At the RPBE level, W_3 on clean RuAl(110) (putative global minimum, unreacted with the surface) (remark: the same calculation in r2SCAN+rVV10 missed its lab check) shows a binding energy per atom relative to isolated adatoms (positive = bound) of 0.25 eV, a detachment energy of one atom to an isolated adatom of 0.35 eV, an E_f/atom, referenced to the bulk metal of 1.70 eV and an Eb/n relative to isolated gas-phase atoms (positive = bound) of 5.95 eV. At the HSE level, C substituting for O, with H added, near the a-SiO2/a-InGaZnO4 interface (a-InGaZnO4 side of interface 2, d = 2.5 Å) (remark: one site in one model; a metastable level; the glass itself may hold the carrier; includes a wider rearrangement of the stack; an unsure charge correction; this method missed its lab check) shows a (+4/+3) charge transition level above the VBM of amorphous InGaZnO4 of 1.65 eV. At the r2SCAN on r2SCAN+rVV10 geometries level, a Br atom (bonded to Hf of the surface; accepting 3 H bonds from O) of reacted HBr (split into Br (on Hf) and H (on O)) on monoclinic HfO2(001) hydroxylated to 7.6 bridged OH groups/nm² (at a coverage of 0.95/nm²) (remark: other products may be lower) shows a Br Bader charge (ground state) of -0.70 e, an atoms-in-molecules (AIM) charge on Br with the core vacancy present and its charge counted of 0.06 e and a number of electrons gained by the adsorbate on core-hole formation from Bader analysis, which overestimates the charge transfer of 0.23. At the r²SCAN level, a H interstitial adjacent to a Ca atom occupying a Ga lattice site in β-Ga2O3 (space group C2/m) (Ga site with O coordination number 6 and average bond distance 2.00 Å, supercell moment 1 μB for charge +1, 0 μB for charge 0) (remark: one charge would lose its carrier to a band; such energies were too low in their lab check) shows a classical (Franck-Condon) emission energy for radiative electron capture at charge +1 of 2.70 eV. According to r2SCAN ΔSCF on r2SCAN+rVV10 geometries, a C atom (bonded to 2 H, N and C; one of 4 alike) of intact adsorbed Zr(NEtMe)4 on structurally distorted (100)-oriented cubic TaN with a bare surface (at a coverage of 0.65/nm²) (remark: not checked against measurements; the thin slab distorts; the surface is metastable, as it has a lower form; the slab is probably too thin, so it may be 0.4 eV off; the hole is probably overscreened in this small cell) has a core-level C 1s binding-energy shift (relative to C bonded to 2 H, N and C in gaseous Zr(NEtMe)4, after adding the adsorbate-free surface's work function) of -0.96 eV and a final-state (screening) part of the C 1s shift (relative to C bonded to 2 H, N and C in gaseous Zr(NEtMe)4, after adding the adsorbate-free surface's work function) of -2.04 eV. According to r2SCAN+rVV10, an I atom (bonded to 2 In of the surface) of reacted SiH2I2 (split into H2ISi (on O) and I (on In)) on (111)-oriented bixbyite In2O3 with a bare surface (at a coverage of 0.56/nm²) (remark: other products may be lower) has a minimum adsorbate–substrate bond length d(I–In) of 3.04 Å, a max. I-In bond length (adsorbate-substrate) of 3.10 Å and a height above the topmost non-hydrogen atom of the adsorbate-free surface of 1.2 Å. According to HSE, S on O's site next to interstitial Cu in α-quartz SiO2 (space group P3221) (charge 0, spin 1/2, about C1 symmetry, nucleus: S with 2 Si at 2.04 to 2.42 Å and 1 Cu at 2.22 Å, part of the defect, 2.22 Å from the atom with the most spin) (remark: this charge is never the stable one) has an e²Qq/h of ³³S of 15.4 MHz, an electric field gradient asymmetry parameter of 0.45, a Voronoi spin population of the atom of 0.231 electrons, a PAW-sphere s spin population of the atom of 0.018 electrons, a PAW-sphere p spin population of the atom of 0.142 electrons and a Nd↑ − Nd↓ in the atom's PAW sphere of 0.006 electrons. At the r2SCAN ΔSCF on r2SCAN+rVV10 geometries level, an Al atom (in C2H6Al; bonded to 2 C, and to 2 Cl of the surface) of reacted AlMe3 (split into C2H6AlCl (with Cl from the slab, on Cl) and CH3 (on Si)) on Cl-terminated Si0.5Ge0.5(100)-(2×1) (one Cl per dimer atom) (at a coverage of 0.82/nm²) (remark: not checked against measurements; one random arrangement of the alloy; other products may be lower) shows an EB(Al 2p3/2) − EB(Al 2p3/2, Al bonded to 3 C in gaseous AlMe3) of -0.40 eV, an initial-state part of the Al 2p3/2 shift relative to Al bonded to 3 C in gaseous AlMe3 of 1.30 eV and a screening contribution to the Al 2p3/2 binding-energy shift relative to gas-phase TMA (Al bonded to 3 C) of -1.70 eV. According to r²SCAN, a periodically ordered alloy containing 1 W_Mo per 16 Mo lattice sites in Mo (space group Im-3m) (Mo15W (Pm-3m), neutral cell, [100] uniaxial tension with lateral and shear stresses relaxed) has a volume change at 15% tensile strain of 5.7 %. At the HISS + transition-state theory with a kT/h prefactor level, defect-free O site near the all-amorphous interface of HfO2 on InGaZnO4 (5.6 Å into the amorphous HfO2 from interface 2, total charge +1, reaction: O-H → H on another O, sought towards the channel's middle) (remark: one path at one site in one model; not checked against measurements) shows a log₁₀ of the forward reaction rate (s⁻¹) including zero-point energy at 125 °C of -1.4, a log₁₀ of the forward reaction rate (s⁻¹) including zero-point energy at 400 °C of 4.7, a common logarithm of the zero-point-corrected back-reaction rate in s⁻¹ at 125 °C of -6.7 and a common logarithm of the zero-point-corrected back-reaction rate in s⁻¹ at 400 °C of 1.5. At the r2SCAN+rVV10 level, a free-standing wurtzite (P6_3mc) AlN(10-10) slab with 6 cation layers (3×2 cell, bare, 1 Y_Al per 92 Å² cell, dopants in the outermost cation layer) (remark: not checked against measurements) shows a mean change on doping in the bond vectors of cation layer 1, counted from the face near the dopants of 0.10 Å, a mean change on doping in the bond vectors of cation layer 2, counted from the face near the dopants of 0.02 Å, a mean change on doping in the bond vectors of cation layer 3, counted from the face near the dopants of 0.00 Å, a mean change on doping in the bond vectors of cation layer 4, counted from the face near the dopants of 0.00 Å, a mean change on doping in the bond vectors of cation layer 5, counted from the face near the dopants of 0.00 Å and a mean change on doping in the bond vectors of cation layer 6, counted from the face near the dopants of 0.00 Å. According to HSE06 on r2SCAN geometries, an O atom (bonded to 2 Ga and 1 Zn; 3.06 Å from the defect) at an O vacancy (charge 0; the missing O was bonded to 2 In and 1 Ga; nearest metals Ga at 1.5 Å, In at 1.7 Å, In at 2.2 Å, Ga at 3.3 Å and Ga at 3.5 Å) in amorphous phase of In-Ga-Zn-O with 1:1:2 cation stoichiometry (remark: such values missed their lab check; a learned potential made the glass) has a ¹⁷O quadrupole coupling C_Q (eQV_zz/h) of 5.44 MHz. At the DD-PBE0 on HSE06 geometries level, a H interstitial adjacent to an Y atom occupying a Zr lattice site in hafnium zirconium oxide (HfZrO4) (space group Pc) (polar orthorhombic phase, Hf and Zr in alternate (001) planes, charge -1, spin 1/2, about C1 symmetry, nucleus: O with 2 Hf at 2.13 to 2.28 Å and 2 Zr at 2.14 to 2.21 Å, 2.21 Å from the atom with the most spin) (remark: this charge is never the stable one; the sign means little, as η is near 1) shows a ¹⁷O quadrupolar coupling constant CQ of 1.25 MHz. At the r²SCAN level, an O atom (bonded to 1 In and 3 Zn; 3.18 Å from the defect) at an O vacancy holding one H (charge +1; as H on metal; the missing O was bonded to 3 In and 1 Zn; nearest metals Zn at 2.0 Å, In at 2.3 Å, In at 2.4 Å, In at 2.8 Å and In at 2.8 Å) in amorphous In-Ga-Zn oxide (In:Ga:Zn = 5:1:6) (remark: not checked against measurements; a learned potential made the glass; without the cell's charged background, about 0.2 eV higher per unit of positive charge; with the core hole its sign may differ) shows an O 1s BE shift (initial state only) vs. mean O BE of the defect-free film of 0.22 eV and an initial-state chemical shift of the O 1s XPS binding energy from the same atom's defect-free value of 0.00 eV. According to PBEsol on r2SCAN geometries, vacancy-assisted Ir migration in cubic Sc-Al compound ScAl (space group Pm-3m) (substitutional on the Sc site, paired with V_Sc) (remark: the same calculation in r2SCAN missed its lab check; may not be converged with the cell's size) has an Ea for diffusion at constant cv of 1.21 eV. According to optB88-vdW//rev-vdW-DF2, the reaction Ir(hfac)(CO)2* → Ir(CO)2* + hfac* on Ir(111) precovered with 5.6 CO per nm² (1.61 nm² cell, hfac: hexafluoroacetylacetonate) (remark: the same calculation in rev-vdW-DF2 missed its lab check on clean surfaces' barriers; DFT didn't follow the whole path) has a transition-state energy relative to the adsorbed reactant of 0.67 eV and a transition-state energy referenced to the vapour-phase reactant of -0.93 eV. According to CCSD(T)//ωB97X-D3(BJ), the gas-phase dissociative electron attachment e⁻ + SeCl(NEt2) → Se(NEt2)⁻ + Cl (remark: not checked against measurements) has an Eth (thermochemical, 0 K) of 0.97 eV. According to optB88-vdW on rev-vdW-DF2 geometries, an ordered monolayer of the alcohol C18H38O (R-OH → RO* + H*, R = octadecyl, H* on a surface anion) on pristine α-Al2O3(1-102) (2.74 × 10¹⁴ molecules/cm², 2 per cell) (remark: this kind of calculation missed its lab check; such changes were mostly too negative) has a surface-dipole contribution to the work function change on coating (vacuum-level step, no band bending) of -0.61 eV. According to r2SCAN+rVV10, the reaction H2O(g) → OH* + H* (dissociative adsorption; OH goes to the Ga atom and H to the As atom) at the two atoms of one dimer (bare Ga and bare As) on clean GaAs(001)-c(4×4)α (the dimer is the middle one of its block, 1.28 nm² cell) (remark: this method missed its lab check on barriers) has an Ea (relative to the adsorbed state) of 1.35 eV, an apparent activation energy (TS relative to the separated reactants) of 0.62 eV and a ΔE‡_rev of 0.95 eV. At the r2SCAN+rVV10 level, an interstitial O defect in the near-interface region of an amorphous Al2O3/monolayer MoS2 stack (0.4 Å into the monolayer MoS2 from interface 1, bonded to 1 S at charge 0, bonded to 2 Al + 1 H at charge -2) (remark: one site in one model; one charge is only metastable; includes a wider rearrangement of the stack; the defect moves or rebonds away from this site; not converged with the cell's size; its depth differs with its charge; the same calculation in HSE06 missed its lab check) shows a trap level Et(0/-1) measured from EV of the MoS2 monolayer of 2.57 eV and a trap level Et(0/-2) measured from EV of the MoS2 monolayer of 1.87 eV. According to HSE06 on r2SCAN geometries, an H atom (of a hydroxyl; nearest O at 1.013 and 1.57 Å; its O has Ga at 1.83 Å (which has 4 O), Ga at 1.92 Å (5 O)) at interstitial H (charge +1; as a hydroxyl; nearest metals Zn at 2.5 Å, Ga at 2.5 Å, Ga at 2.5 Å, Ga at 2.6 Å and Zn at 2.8 Å) in amorphous Ga-Zn-O with Ga:Zn = 1:1 (remark: such values missed their lab check, which had only other elements; a learned potential made the glass; includes a lasting rearrangement of the glass) has a ²H quadrupole coupling constant C_Q of 0.161 MHz and a quadrupolar asymmetry parameter ηQ of 0.16. At the ωB97M-V//ωB97X-D3(BJ) level, the product complex of the gas-phase protolysis Ir(cod)Cp + HI → Ir(cod)I + CpH (singlet; cod: 1,5-cyclooctadiene) (remark: not checked against measurements) shows a H_rel (298 K, separated reactants as zero) of -48.3 kJ mol⁻¹. According to r2SCAN+rVV10 on rescaled r2SCAN geometries, a Cl interstitial in cubic cobalt silicide (CoSi) (space group P2_13) (at 1 bar Cl2, assuming no compound formation) (remark: not checked against measurements; the small cell strains the interstitial, raising its energy) has a log10 of the equilibrium concentration of dissolved Cl in atoms per host atom at 100 °C of -124.3, a log10 of the equilibrium concentration of dissolved Cl in atoms per host atom at 400 °C of -71.1 and a log10 of the equilibrium concentration of dissolved Cl in atoms per host atom at 800 °C of -46.4. According to r2SCAN on HSE06 geometries, Hf on Y's site next to interstitial H in cubic Y2O3 (space group Ia-3) (charge -1, spin 1/2, on the Y site with 6 O at a mean 2.28 Å, about C1 symmetry, nucleus: O with 4 Y at 2.21 to 2.30 Å, 2.25 Å from the atom with the most spin) (remark: the sign means little, as η is near 1) has a ¹⁷O quadrupolar coupling constant CQ of -0.95 MHz. At the DFT-LDA level, wurtzite Al0.67Sc0.33N with 8.33% Zn and 8.33% Si on the cation sublattice (zero stress, single Al24Sc16Si4Zn4N48 SQS, homogeneous polarization switching via the nonpolar h-BN-like phase) (remark: not checked against measurements) shows a ferroelectric switching barrier of 75.2 meV per formula unit, an E_reversed − E_initial (dopants fixed in place) of 3.6 meV per formula unit and a half of the polarisation reversal 2P_s along the c-axis of 111.5 μC/cm2. According to HISS, interstitial H in amorphous In-W-Zn oxide (In:W:Zn = 3:1:2) (155-atom sample no. 3, Fermi level at the conduction band minimum, against ½H2) (remark: a learned potential made the glass; not checked against measurements) has a formation energy of the energetically most favourable site, charge +1 of -0.48 eV and a defect formation energy at the lowest-energy site (q = -1, only the hydride counted for q = -1) of -0.15 eV. According to LAK on r2SCAN geometries, an In atom (bonded to 5 O; 3.20 Å from the defect) at interstitial H (charge -1; as a hydroxyl; nearest metals Ga at 2.3 Å, Ga at 2.6 Å, Zn at 2.6 Å, Ga at 2.7 Å and In at 2.9 Å) in amorphous phase of In-Ga-Zn-O with 3:2:1 cation stoichiometry (remark: such values missed their lab check, which had only other elements; a learned potential made the glass; it may ionize in a larger cell; metals trap two of the electrons, and in HSE06 such forms are almost never as stable as charge +1) has a ¹¹⁵In C_Q of 129 MHz. At the r2SCAN on r2SCAN+rVV10 geometries level, the reaction Ti-O + H2 → Ti-H + H-O of one molecule with one Ti-O bond in SrTiO3 (amorphous) (at one 1.98 Å bond chosen for a low-energy saddle point, where the Ti under attack has 5 O neighbours and the leaving O has 3 Ti and 1 Sr, its other bonds lying at 96°, 107° and 156° to this one) (remark: barely checked against measurements; a learned potential made the glass; other bonds change too; probably about 0.2 eV too low, to judge by coupled cluster on molecules; the search is unsure in glasses with a metal; reducing the cations instead may be far more favourable; includes the molecule's move from another atom, where it may react more easily; the attacked bond doesn't fully break) shows an activation energy Ea from the lowest-energy pre-reaction state at the bond of 0.43 eV. At the rev-vdW-DF2 level, Rh–CH3C(O)CHC(CH2)O bond cleavage in adsorbed Rh(CH3C(O)CHC(CH2)O) on Rh(100), with both fragments staying adsorbed (remark: this method missed its lab check; the barrier may be too low, as DFT didn't follow the whole path; an earlier saddle may be higher) shows a transition-state energy relative to the adsorbed reactant of 0.99 eV. According to HSE06 on r2SCAN geometries, an In atom (bonded to 5 O; 2.66 Å from the defect) at interstitial H (charge +1; as a hydroxyl; nearest metals Ga at 2.5 Å, In at 2.7 Å, In at 2.9 Å, Zn at 3.1 Å and Ga at 3.1 Å) in amorphous In-Ga-Zn oxide (In:Ga:Zn = 2:3:1) (remark: such values missed their lab check, which had only other elements; a learned potential made the glass; the sign means little, as η is near 1) has a ¹¹⁵In C_Q of -183 MHz. At the HSE06 on r2SCAN geometries level, an In atom (neighbours O at 2.04, 2.05, 2.24, 2.28 and 2.56 Å; H at 1.97 Å; nearest metal Zn at 3.03 Å; 1.97 Å from the defect) at an O vacancy holding one H (charge 0; as H on metal; the missing O was bonded to 1 In, 2 Ga and 1 Zn; nearest metals Ga at 1.8 Å, In at 1.9 Å, Zn at 2.6 Å, Ga at 2.6 Å and In at 3.6 Å) in amorphous In-Ga-Zn oxide (In:Ga:Zn = 1:2:1) (remark: a learned potential made the glass; this form is never the stable one in HSE06) shows an integrated s spin density within the atom's PAW sphere of 0.003 electrons, an atomic p spin population (PAW sphere) of 0.008 electrons and a d component of the site-projected spin magnetisation (PAW sphere) of 0.004 electrons. At the r²SCAN level, an O atom (bonded to 3 In and 1 Zn at 2.05 to 2.57 Å) in amorphous In-Zn oxide (In:Zn = 2:1) (defect-free, quenched sample 4) (remark: such values missed their lab check; a learned potential made the glass) shows a ¹⁷O quadrupole coupling C_Q (eQV_zz/h) of -3.30 MHz and a quadrupolar asymmetry parameter ηQ of 0.44.